DFT results

Calculations on an In atom (bonded to 5 O; 3.79 Å from the defect) at an O vacancy holding two H (charge 0; as two H on metals; the missing O was bonded to 1 Ga and 2 Zn; nearest metals Zn at 1.7 Å, Ga at 2.2 Å, Zn at 2.6 Å, Zn at 3.3 Å and Ga at 3.7 Å) in amorphous InGaZnO4 of low density (5.53 g/cm³) with LAK on r²SCAN geometries (remark: such values missed their lab check, which had only other elements; a learned potential made the glass; includes a lasting rearrangement of the glass) yield a C_Q(¹¹⁵In) of -183 MHz.